Simulation summary

We ran rev-vdW-DF2 on WO(C6H6) adsorbed on W(110) (remark: an adsorbate's ring lies on the surface, and has nearly left its metal) and found that its intramolecular C–H bond length of the adsorbed species is 1.15 Å and its intramolecular W–O bond length of the adsorbed species is 1.89 Å.